With rev-vdW-DF2//r2SCAN+rVV10, we obtain for the etch step (*N)SiF3 + HF(g) + HF(g) → *NH + HF(g) + SiF4(g) (HF breaking the last Si-N back bond, with a second HF as the proton's relay; once the site has reacted with 2 HF) on amorphous Si3N4 with 4.3 NH2 and 4.3 NH per nm² (at the Si that starts bonded to F at 1.57, F at 1.58, F at 1.59 and N at 1.68 Å, whose 1.68 Å bond breaks, 1.16 nm² cell) (remark: r2SCAN+rVV10 missed its lab check on barriers; a barrierless path may exist; a better way to the gas may need less; a higher saddle may lie on the way; a proton is already shared or passed in the adsorbed state; its edge-sharing tetrahedra may be unusually reactive; one patch of a glass that a learned potential made; one site of one small amorphous model; the reference surface relaxed to a lower form; the saddle covers only a later part of the step; the surface is metastable, as it has a lower form) a largest forward energy span between any two states of the reaction profile, including desorption of 1.24 eV.

With r2SCAN+rVV10, we obtain for the band of the Hf-O stretch of O bonded to Hf and Ta (mixed with the antisymmetric Hf-O stretch of O bonded to three Hf and Ta; one mode per cell) at the reacting site after the step O-H* + TaCl5 → O-TaCl4* + HCl on hydroxylated monoclinic HfO2(-111), with 2.3 terminal OH and 2.3 bridging OH per nm² (1.3 nm² cell) (remark: such values missed their lab check in r2SCAN+rVV10; the product may have lower forms) a wave number (harmonic) of 551 cm^-1 and a harmonic frequency ω of the deuterated analog (D for H) of 551 cm^-1.

Calculations on interstitial Ag diffusion in Si₂N₂O [Cmc2₁] (path: the lowest for long-range travel along one line, charge 0) with GGA-PBEsol (remark: not checked against measurements) yield a barrier height for migration of 0.41 eV and a migration volume (positive if pressure raises the barrier) of 1.3 Å³.

With r2SCAN ΔSCF on r2SCAN+rVV10 geometries, we obtain for an N atom (bonded to 2 C and Si, and to Ti of the surface; one of 2 alike) of intact adsorbed SiMe2(NMe2)2 on bare (101) surface of anatase TiO₂ (coverage 0.86 × 10¹⁴ cm⁻²) (remark: not checked against measurements) a ΔEb(N 1s) vs. N bound to 2 C and one Si in gaseous (CH3)2Si[N(CH3)2]2 of 0.96 eV, an initial-state contribution to the N 1s core-level shift relative to N bonded to 2 C and Si in gas-phase SiMe2(NMe2)2 of 2.50 eV and a ΔE_final(N 1s) (screening part of the BE shift, vs N bonded to 2 C and Si in gas-phase SiMe2(NMe2)2) of -1.54 eV.